* Mg-doped polar orthorhombic Hf0.5Zr0.5O2 (Pca2₁) with Mg on 3.12% of cation sites and charge-compensating vacancies on 1.56% of O sites, (001) growth plane, -3% biaxial strain, disorder represented by a single quasi-random Zr16Hf15MgO63 supercell: r2SCAN+rVV10 ρ 8.338 g/cm³, effective polar phonon frequency 327 1/cm